First-principles data

PBE+D3 gives pyrite-type magnesium ditelluride ((111) in-plane biaxial strain of +3%) (remark: doubtful) an electron effective mass of 0.50 electron masses. PET-OMat-S (machine-learned potential) gives In3BP4 in P-43m (remark: without LO-TO splitting) a highest zone-center phonon of 535 cm⁻¹. PBE+D3(BJ) gives HfZrS2Se2 in P-3m1 (+1% biaxial strain in the (0001) plane) a strain normal to the (0001) plane of -0.414 %. revPBE+D3(BJ) predicts that an isolated sheet of germanium (Ge) (remark: doubtful) has a work function of 4.62 eV. GGA-PBE gives PbAl2HfO6 in R32 an electron effective mass of 0.84 electron masses. revTPSS gives PdAuPb8 in C222 (remark: doubtful) a density of states within about 0.2 eV of the Fermi level of 0.549 states/eV per atom. GGA-PBE gives GaAlP2 in Cm ((010) in-plane biaxial strain of +3%) a volume of 21.8 Å³ per atom. GGA-PBEsol gives Ba2BiTaO6 in R-3 (+1.6% biaxial strain in the (0001) plane) an electron effective mass of 0.50 electron masses.